DFT results

Formula; Space group; Functional; Result
orthorhombic La4O4SeS2; Amm2; r²SCAN; "electrons per atom (filled shells, Se 4p) 4.7; band centre from the valence band top (filled shells, Se 4p) -0.99 eV; electrons per atom (filled shells, S 3p) 4.3; band centre from the valence band top (filled shells, S 3p) -2.41 eV"
tetragonal Ti2TaAu; P4/mmm; r²SCAN; "electrons per atom (filled shells, Ti 3d) 2.9; band centre from the Fermi level (filled shells, Ti 3d) -1.48 eV; electrons per atom (filled shells, Ta 5d) 4.2; band centre from the Fermi level (filled shells, Ta 5d) -1.56 eV; electrons per atom (filled shells, Au 5d) 9.5; band centre from the Fermi level (filled shells, Au 5d) -5.47 eV"
tetragonal Sr2Ni3CuSn4; P-4m2; r²SCAN; "electrons per atom (filled shells, Ni 3d) 9.0; band centre from the Fermi level (filled shells, Ni 3d) -1.64 eV; electrons per atom (filled shells, Cu 3d) 9.8; band centre from the Fermi level (filled shells, Cu 3d) -3.24 eV; electrons per atom (filled shells, Sn 5s) 1.6; band centre from the Fermi level (filled shells, Sn 5s) -7.55 eV"
ZrTaMnFe; F-43m; r²SCAN; "electrons per atom (filled shells, Zr 4d) 3.2; band centre from the Fermi level (filled shells, Zr 4d) -2.57 eV; electrons per atom (filled shells, Ta 5d) 4.0; band centre from the Fermi level (filled shells, Ta 5d) -2.51 eV; electrons per atom (filled shells, Mn 3d) 6.0; band centre from the Fermi level (filled shells, Mn 3d) -1.57 eV"